Th5N4H8 (R-3m) | r2SCAN | density 8.96 g/cm^3 | decomposition energy (negative if stable) 31 meV/atom | cohesive energy 5.13 eV atom⁻¹
orthorhombic NbTl3O4 (Pmn21) | HSE06 | V/N 23 Å^3/atom
orthorhombic Cu3Pt2Na (Cmmm) | r2SCAN | net magnetic moment μ 0.0 μB/atom
rhombohedral La3AsS3 (R3c) | r2SCAN | formation enthalpy -2.3 eV atom⁻¹
orthorhombic In2Sr9As6Te3 (Pmmn) | r2SCAN+rVV10 | net magnetic moment μ 0.0 μB/atom
CsCuTeS3 (P213) | r2SCAN+rVV10 | shear elastic modulus 4 GPa | elastic modulus 10 GPa
triclinic Cu3K3As2S6 (P-1) | HSE06 | net magnetic moment μ 0.0 μB/atom
monoclinic Zr11PbN16 (Pm) | r2SCAN | formation enthalpy -1.5 eV atom⁻¹